Simulation summary

[r2SCAN] cubic NpO2 (Fm-3m, no. 225): total magnetic moment per atom = 1.0 μB per atom
[r2SCAN] orthorhombic AlGa6Sc5 (Immm, no. 71): total magnetic moment per atom = 0.0 μB per atom
[r2SCAN+rVV10] CsLiPuS3 (P21/m): total magnetic moment per atom = 0.7 μB per atom
[r2SCAN+U] tetragonal Mo2LaSrO8 (I-4, no. 82): total magnetic moment per atom = 0.0 μB per atom